Simulation summary

Q: What does r²SCAN on r²SCAN+rVV10 geometries give for a surface Zr atom (bonded to 6 O, and to O of the adsorbate; 1.1 Å below the adsorbate-free surface's top heavy atom) beside intact adsorbed SiMe3(OMe) on clean m-ZrO₂(1̄11) (coverage 0.75 per nm²) (remark: at best metastable, as a reacted form is lower)?
A: The net Bader charge of the zirconium atom in the ground state is 2.67 e and the final-state partial charge on Zr from Bader analysis, including the charge of the core hole is 2.71 e.